{"formula": "K2Sn2S5", "sg": "C2/c", "xc": "PBE", "magnetic moment [μB/atom]": 0.00}
{"formula": "O3-NaTiO2", "sg": "R-3m", "xc": "r2SCAN", "theoretical density [g/cm3]": 4.02, "decomposition energy (negative if stable) [meV/atom]": -5, "atomization energy per atom [eV per atom]": 5.56, "density of states at the Fermi level [per eV per atom]": 0.29}
{"formula": "LiO3", "sg": "Imm2", "xc": "r2SCAN+rVV10", "ΔEf [eV per atom]": -0.71}
{"formula": "RbZnGaAs2", "sg": "I-4m2", "xc": "r2SCAN", "volume per atom [Å^3/atom]": 24.9}
{"formula": "CsAg2F7", "sg": "Cmc21", "xc": "the learned potential PET-MAD, at its own relaxed structure and not DFT's", "relaxed volume (MLIP only) [Å^3/atom]": 16.39, "ML-potential formation energy at its own relaxed geometry [eV per atom]": -1.539, "ML-predicted energy above hull at the ML-relaxed geometry [meV/atom]": 87}
{"formula": "NaTlSe2", "sg": "I4/mcm", "xc": "PBEsol, quasi-harmonic to first order", "mean linear thermal expansivity at 300 K calculated with the PBEsol functional [×10⁻⁶ K⁻¹]": 34.7, "PBEsol Grüneisen parameter γ at 300 K": 1.69, "PBEsol thermal pressure coefficient at 300 K [MPa/K]": 2.69}
{"formula": "RbMoNS2", "sg": "Cmcm", "xc": "HSE06", "computed band-gap energy [eV]": 1.30}
{"formula": "Fe2O(AsO4)", "sg": "C2/c", "xc": "PBE0", "volume per atom [Å^3/atom]": 12.0}
{"formula": "Ta3C2", "sg": "P63/mmc", "xc": "r2SCAN", "ΔEf [eV per atom]": -0.65}
{"formula": "Sr2ScReO6", "sg": "P21/c", "xc": "a test of r2SCAN's magnetic order (no splitting calculated)", "HSE06 mean altermagnetic band splitting [eV]": 0.000}
{"formula": "Mn2NbAl", "sg": "Fm-3m", "xc": "r2SCAN", "volume per atom [Å^3/atom]": 15.0}
{"formula": "Er2RhPtH", "sg": "P4/mmm", "xc": "r2SCAN", "remark": "4f moments left out", "magnetic moment [μB/atom]": 0.00}